Task: estimate the r²SCAN result for crystalline Ta3ZrN4 on amorphous ZrO2 (remark: a learned potential made the glass).
Answer: work function of the separated electrode 4.684 eV and work of adhesion W_ad for rigid separation 1.093 J/m2

Q: What does r²SCAN give for crystalline Hf on amorphous HfSiO4 (remark: a learned potential made the glass)?
A: The work function of the separated electrode is 4.260 eV and the work of adhesion W_ad for rigid separation is 3.117 J/m2.

Task: estimate the r²SCAN result for a film of AuCd on HfO2 (remark: a learned potential made the glass).
Answer: work function of the separated electrode 4.103 eV and work of adhesion W_ad for rigid separation 0.844 J/m2

Task: estimate the r²SCAN result for a film of crystalline Ir3Al on Al2O3, interfacial oxygen 2 nm⁻² (remark: a learned potential made the glass).
Answer: work function of the separated electrode 5.282 eV and work of adhesion W_ad for rigid separation 2.284 J/m2

Task: estimate the r²SCAN result for crystalline TaZr on amorphous HfSiO4 with 2 O/nm² between them (remark: a learned potential made the glass).
Answer: work function of the separated electrode 3.350 eV and work of adhesion W_ad for rigid separation 2.480 J/m2

Q: What does r²SCAN give for a film of crystalline Cr on ZrO2, interfacial oxygen 4.5 nm⁻² (remark: a learned potential made the glass)?
A: The work function of the separated electrode is 5.183 eV and the work of adhesion W_ad for rigid separation is 2.992 J/m2.

Task: estimate the r²SCAN result for a film of crystalline Ir3Be on Al2O3 (remark: a learned potential made the glass).
Answer: work function of the separated electrode 5.033 eV and work of adhesion W_ad for rigid separation 2.001 J/m2

Task: estimate the r²SCAN result for a film of Ta3Ga on HfO2 (remark: a learned potential made the glass).
Answer: work function of the separated electrode 4.121 eV and work of adhesion W_ad for rigid separation 2.163 J/m2

Q: What does r²SCAN give for a film of largely disordered Ta3Be on HfO2, interfacial oxygen 2 nm⁻² (remark: a learned potential made the glass)?
A: The work function of the separated electrode is 4.290 eV and the work of adhesion W_ad for rigid separation is 3.371 J/m2.

Task: estimate the r²SCAN result for a film of BaTa on Al2O3 (remark: a learned potential made the glass).
Answer: work function of the separated electrode 2.319 eV and work of adhesion W_ad for rigid separation 2.155 J/m2

Task: estimate the r²SCAN result for largely disordered NbTl on amorphous Al2O3 with 4.5 O/nm² between them (remark: a learned potential made the glass).
Answer: work function of the separated electrode 4.286 eV

Q: What does r²SCAN give for Sb3Ca on amorphous ZrO2 (remark: a learned potential made the glass)?
A: The work function of the separated electrode is 2.931 eV and the work of adhesion W_ad for rigid separation is 1.347 J/m2.

Q: What does r²SCAN give for a film of crystalline Pt on Al2O3, interfacial oxygen 7 nm⁻² (remark: a learned potential made the glass)?
A: The work function of the separated electrode is 6.458 eV and the work of adhesion W_ad for rigid separation is 1.352 J/m2.

Q: What does r²SCAN give for a film of largely disordered BeW on HfO2, interfacial oxygen 2 nm⁻² (remark: a learned potential made the glass)?
A: The work function of the separated electrode is 4.608 eV and the work of adhesion W_ad for rigid separation is 2.544 J/m2.

Q: What does r²SCAN give for a film of crystalline VC on HfSiO4, interfacial oxygen 7 nm⁻² (remark: a learned potential made the glass)?
A: The work function of the separated electrode is 5.536 eV.

Q: What does r²SCAN give for a film of Pb3Ni on Al2O3 (remark: a learned potential made the glass)?
A: The work function of the separated electrode is 3.944 eV and the work of adhesion W_ad for rigid separation is 0.235 J/m2.

Task: estimate the r²SCAN result for a film of crystalline Nb3Mg on ZrO2, interfacial oxygen 2 nm⁻² (remark: a learned potential made the glass).
Answer: work function of the separated electrode 4.166 eV and work of adhesion W_ad for rigid separation 3.364 J/m2

Task: estimate the r²SCAN result for a film of crystalline Ta3Al on Al2O3, interfacial oxygen 4.5 nm⁻² (remark: a learned potential made the glass).
Answer: work function of the separated electrode 4.853 eV and work of adhesion W_ad for rigid separation 2.752 J/m2

Task: estimate the r²SCAN result for crystalline TiWC2 on amorphous HfSiO4 with 4.5 O/nm² between them (remark: a learned potential made the glass).
Answer: work function of the separated electrode 5.001 eV

Task: estimate the r²SCAN result for a film of Sb3Sr on ZrO2 (remark: a learned potential made the glass).
Answer: work function of the separated electrode 2.853 eV and work of adhesion W_ad for rigid separation 1.229 J/m2

Task: estimate the r²SCAN result for a film of crystalline AlCr on ZrO2, interfacial oxygen 4.5 nm⁻² (remark: a learned potential made the glass).
Answer: work function of the separated electrode 4.484 eV and work of adhesion W_ad for rigid separation 3.439 J/m2

Task: estimate the r²SCAN result for a film of CuFe on HfO2 (remark: a learned potential made the glass).
Answer: work function of the separated electrode 4.223 eV and work of adhesion W_ad for rigid separation 1.277 J/m2

Q: What does r²SCAN give for largely disordered Be3Ta on amorphous HfO2 with 2 O/nm² between them (remark: a learned potential made the glass)?
A: The work function of the separated electrode is 4.289 eV and the work of adhesion W_ad for rigid separation is 3.571 J/m2.

Q: What does r²SCAN give for a film of largely disordered BaOs on Al2O3, interfacial oxygen 2 nm⁻² (remark: a learned potential made the glass)?
A: The work function of the separated electrode is 2.308 eV and the work of adhesion W_ad for rigid separation is 2.515 J/m2.